formula & symmetry & case & theory & remark & result \\
\hline
Y2LaCu & P4mm & - & GGA-PBEsol & without LO-TO splitting & highest zone-center phonon 134 cm⁻¹ \\
Tl2SCl6 & Immm, No. 71 & - & HISS & - & elastic Debye temperature 145.7 K \\
NbMn4Al & F-43m & - & r²SCAN & - & volume 15.6 Å³ per atom \\
ordered Mg0.5Hg0.5Se & P-4m2, No. 115 & under biaxial strain of +2.4% in the (001) plane & r²SCAN & - & energy relative to the unstrained cell 3.995 meV/atom; mean in-plane stress, positive in tension 0.950 GPa \\